Calculated properties

barium sulfide (BaS<sub>2</sub>) (space group C2/c) | r2SCAN+rVV10 | formation energy: -1.69 eV per atom
Pb2OF2 (space group P42/nmc) | r2SCAN with independent particles and HSE06's gap, at long wavelengths | long-wave birefringence by independent particles: 0.022 | long-wave refractive index by independent particles: 2.00